Computed values

| Compound | Case | Theory | Remark | Reaction energy with the products still adsorbed, referenced to the separated reactants [eV] |
|---|---|---|---|---|
| α-cristobalite SiO2(101) with 4.9 single silanols per nm² | reaction O-H* + Ru(EtCp)2 → O-Ru(EtCp)* + EtCpH (Ru(EtCp)2 = bis(ethylcyclopentadienyl)ruthenium) at a full inhibitor layer of (dimethylamino)trimethylsilane (bound by SiMe3(NMe2) + H* → SiC3H9* + C2H7N; 2.5 per nm²), less one molecule per cell,, 1.63 nm² cell | ωB97M-V//r2SCAN+rVV10 | not checked against measurements | 0.85 |